First-principles data

crystal  space group  functional  remark  E_mix (ref. NaCu4S4 and NaCu4Se4, both P-3m1) [meV/atom]
NaCu4Se3S  P3m1  r2SCAN meta-GGA  doubtful: the cell and its end members may not have kept one structure  25.30
NaCu4SeS3  P3m1  DFT (PBEsol)  doubtful: the cell and its end members may not have kept one structure  -4.986